Calculated properties

wurtzite ZnO in P63mc, Mn on Zn's site, charge +2, spin 3/2, about Cs symmetry, nucleus: Zn with 4 O at 1.93 to 2.15 Å, 3.27 Å from the atom with the most spin | HSE06 (remark: the isotropic part lacks core polarization) | smallest-magnitude principal value of the ⁶⁷Zn hyperfine tensor: 1.39 MHz | ⁶⁷Zn principal hyperfine coupling constant (intermediate in magnitude): 1.48 MHz | ⁶⁷Zn HFC tensor eigenvalue of greatest magnitude: 1.99 MHz
Ta(CH<sub>3</sub>)Cl<sub>2</sub> on the Al-terminated (110) surface of Al<sub>3</sub>Ta | rev-vdW-DF2 (remark: this method missed its lab check) | reaction energy to form it from solid tantalum and gaseous CH<sub>4</sub>, HCl and H<sub>2</sub>: -2.08 eV
Al-terminated NiAl(100) slab with one Ge atom substituted for Al in its uppermost atomic plane | r2SCAN+rVV10 on rescaled rev-vdW-DF2 geometries (remark: the same calculation in rev-vdW-DF2 missed its lab check on pure metals; the clean slab may be magnetic) | reaction energy ΔE for host + Ge(s) → Ge-substituted host + Al(s): 0.24 eV
adsorbed OH layer on Sc/Si-terminated ScSi(010) (lattice constants c < a < b), 1.16 nm² cell | r2SCAN+rVV10//rev-vdW-DF2 (remark: not checked against measurements; the surface itself rearranges) | average formation energy per adsorbed species at 6.9 per square nanometre, relative to H<sub>2</sub>O and H<sub>2</sub> in the gas phase: -1.72 eV | average formation energy per adsorbed species at 8.6 per square nanometre, relative to H<sub>2</sub>O and H<sub>2</sub> in the gas phase: -1.71 eV | average formation energy per adsorbed species at 10.3 per square nanometre, relative to H<sub>2</sub>O and H<sub>2</sub> in the gas phase: -1.68 eV | average formation energy per adsorbed species at 12.0 per square nanometre, relative to H<sub>2</sub>O and H<sub>2</sub> in the gas phase: -1.62 eV | average formation energy per adsorbed species at 13.8 per square nanometre, relative to H<sub>2</sub>O and H<sub>2</sub> in the gas phase: -1.56 eV
aluminum–iridium neutral-atom pair in isolation, lowest electronic state found, classical scattering by the repulsive part of the potential, by centre-of-mass energy | scalar-relativistic PBE0 (remark: not checked against measurements) | momentum-transfer cross section at 100 eV: 3.83 Å² | momentum-transfer cross section at 300 eV: 2.38 Å² | momentum-transfer cross section at 1000 eV: 1.24 Å² | momentum-transfer cross section at 3000 eV: 0.629 Å²
hydrogen interstitial (H_i) in a-In-Ga-Zn-O with In:Ga:Zn = 4:2:3, mean over sites | HISS (remark: a learned potential made the glass; not checked against measurements; in r2SCAN it would probably ionise first at some sites) | lowest single-jump barrier, M–H → M′–H, charge -1: 0.85 eV
gas-phase F-loss channel [SbF<sub>3</sub>]⁺ → [SbF<sub>2</sub>]⁺ + F | ωB97M-V//ωB97X-D3(BJ) (remark: not checked against measurements) | ΔE of dissociation at 0 K: 1.58 eV
Al(C<sub>2</sub>H<sub>5</sub>)<sub>3</sub>F on the Al-terminated (110) surface of Al<sub>3</sub>Ti | optB88-vdW//rev-vdW-DF2 (remark: the same calculation in rev-vdW-DF2 missed its lab check) | reaction energy to form it from solid aluminum and gaseous CH<sub>4</sub>, HF and H<sub>2</sub>: 1.07 eV
AlF<sub>2</sub>I on the γ-TiAl(110) surface terminated by Al | rev-vdW-DF2 (remark: this method missed its lab check) | ΔE<sub>ads</sub> (negative for stable adsorption): -2.28 eV | reaction energy to form it from solid aluminum and gaseous HF, HI and H<sub>2</sub>: -5.66 eV
the reaction Ru(EtCp)2* → Ru(cyclo[C(CHCH3)CHCHCHCH])(EtCp)* + H* on Al-terminated RuAl(100) | harmonic transition-state theory on RPBE//rev-vdW-DF2 (remark: a bond is so stretched that an adsorbate may be little more than its pieces) | log10 of the reverse rate coefficient in s⁻¹ per surface site at 300 °C, for unit coverages of the reacting species: -1.7
beta-trisilicon tetranitride, P–H defect pair (P<sub>Si</sub>–H<sub>i</sub>), charge +1, spin 1/2, about C1 symmetry, nucleus: N with 1 P at 1.66 Å and 2 Si at 1.79 Å, 2.47 Å from the atom with the most spin | HSE06 (remark: this charge is never the stable one) | ¹⁴N A-tensor eigenvalue of smallest magnitude: 2.00 MHz | ¹⁴N principal hyperfine coupling constant (middle by magnitude): 2.03 MHz | largest-magnitude principal component of the nitrogen-14 hyperfine interaction: 8.13 MHz | core-polarization contribution to the ¹⁴N isotropic hyperfine coupling constant: -1.77 MHz
bare Mo(110), reaction RuO4 → Ru* + O* + O* + O* + O*, 1.12 nm² cell | rev-vdW-DF2//r2SCAN+rVV10 (remark: r2SCAN+rVV10 missed its lab check on barriers) | activation barrier from the adsorbed state: 2.64 eV | energy of the transition state with respect to the separated reactants: -5.47 eV